{"compound": "TiCoIrAl", "space_group": "Pmmm", "system": "on the lattice of TiCoNiAl", "method": "HISS", "net magnetization [μB/atom]": 0.26}
{"compound": "Sc2MnAuC", "space_group": "P4/mmm", "system": "4 GPa", "method": "MS-PBEl", "remark": "not the ground state", "net magnetization [μB/atom]": 0.60}
{"compound": "Cr2Se3", "space_group": "R-3c", "method": "r²SCAN+SOC", "net magnetization [μB/atom]": 1.20}
{"compound": "YMnSi", "space_group": "P4/nmm", "method": "LDA", "net magnetization [μB/atom]": 0.61}
{"compound": "VS2", "space_group": "P63/mmc", "method": "HSE06+D3(BJ)", "net magnetization [μB/atom]": 0.34}
{"compound": "Sc2LaCu", "space_group": "P4mm", "method": "PBEsol+SOC", "net magnetization [μB/atom]": 0.00}
{"compound": "VSnS2Se2", "space_group": "Pm", "system": "6 GPa", "method": "HSE06+D3(BJ)", "net magnetization [μB/atom]": 0.21}
{"compound": "Rb2MnPbS4", "space_group": "I-42m", "method": "AM05", "remark": "not the ground state", "net magnetization [μB/atom]": 0.00}
{"compound": "CoRh2Au", "space_group": "I-4m2", "method": "AM05", "net magnetization [μB/atom]": 0.81}
{"compound": "PtAsO2F6", "space_group": "Cmmm", "method": "vdW-DF2", "net magnetization [μB/atom]": 0.10}
{"compound": "MgFePt2", "space_group": "P4/mmm", "system": "+1% biaxial strain in (001), no Poisson relaxation", "method": "LDA", "net magnetization [μB/atom]": 0.86}
{"compound": "BaMoF6", "space_group": "R-3m", "method": "r²SCAN", "net magnetization [μB/atom]": 0.25}